Computed values

Q: What does r2SCAN+rVV10 give for ZrRuP2 (Pbcn, no. 60)?
A: The volume is 16.0 Å³/atom.

Q: What does r2SCAN+rVV10 give for LaY2P3 (C2/m)?
A: The volume is 24.4 Å³/atom.

Task: estimate the r2SCAN result for CuHf2O5 (P212121).
Answer: largest atomic moment 0.63 μB, magnetisation 0.00 T and lead of parallel spins over the best other order -33 meV per magnetic atom

Task: estimate the r2SCAN result for SrV4N4 (I4/m, no. 87).
Answer: formation energy -1.19 eV/atom

In experiments on TiNi3 (DO24, P63/mmc), the formation enthalpy is -140 kJ/mol.
Q: What does r2SCAN give for L12 TiNi3 (Pm-3m, no. 221)?
A: The formation energy is -0.45 eV/atom.

Q: What does r2SCAN give for Sr3Fe3N5 (P-1, no. 2) (remark: not an altermagnet)?
A: The spin polarisation of a current along its best direction is 0.00 %, the largest altermagnetic splitting is 0.00 eV and the mean altermagnetic splitting is 0.000 eV.

Q: What does DD-r2SCANH with spin-orbit coupling give for TiMoCo2Ge2 (P-4m2, no. 115)?
A: The excess of the least direct gap over the band gap by DD-r2SCANH is 0.72 eV.

Task: estimate the r2SCAN+U result for FeSi3O8 (P2, no. 3).
Answer: density 2.39 g/cm³ and energy above competing phases 183 meV/atom

Task: estimate the r2SCAN+rVV10 result for BAsF6 (P1).
Answer: volume 13.2 Å³/atom

Task: estimate the r2SCAN result for Ga3Si5 (P-3m1) (no spin).
Answer: formation energy 0.07 eV/atom

Task: estimate the r2SCAN+rVV10 result for GeSeS (P-4, no. 81).
Answer: net magnetic moment 0.00 μB/atom

Task: estimate the r2SCAN+U result for PbCuF4 (I4/mcm, no. 140).
Answer: density 6.53 g/cm³ and energy above competing phases 7 meV/atom